According to r²SCAN, a Ga atom (bonded to 5 O; to 4 O without the defect; 3.54 Å from the defect) at interstitial H (charge -1; as H on metal; nearest metals Ga at 1.6 Å, Zn at 2.3 Å, Zn at 2.4 Å, Ga at 2.7 Å and Zn at 3.1 Å) in a-InGaZnO (In:Ga:Zn = 1:3:2) (remark: not checked against measurements; a learned potential made the glass; usually not the lowest form at this charge; without the cell's charged background, about 0.2 eV higher per unit of positive charge; with the core hole its sign may differ) has an initial-state Ga 1s binding-energy shift (relative to its element's mean in the defect-free film) of -0.47 eV and an initial-state Ga 1s binding-energy shift (relative to the same atom without the defect) of -0.54 eV.